With DFT-r2SCAN, we obtain for Ca3Cu4Sb4 (P-3m1, #164) an average Bader charge of Ca of 1.42 e, an average Bader charge of Cu of -0.18 e and an average Bader charge of Sb of -0.89 e.
With DFT-r2SCAN, we obtain for Y2MgNi2 (Immm, #71) an average Bader charge of Y of 1.43 e, an average Bader charge of Mg of 1.23 e and an average Bader charge of Ni of -2.04 e.
Calculations on C9H13Cl2N3O4PtS (P-1, #2) with r2SCAN+rVV10 yield an average Bader charge of N of -0.54 e, an average Bader charge of H of 0.21 e, an average Bader charge of Pt of 0.60 e, an average Bader charge of C of 0.12 e, an average Bader charge of O of -0.78 e and an average Bader charge of S of 1.40 e.
Calculations on BaBeP2O7 (P-1, #2) with DFT-r2SCAN yield an average Bader charge of Ba of 1.71 e, an average Bader charge of Be of 1.78 e, an average Bader charge of P of 3.88 e and an average Bader charge of O of -1.61 e.